## monoclinic BePuO₄(OH) in C2/c
r2SCAN results
electron effective mass m*: 8.00 m_0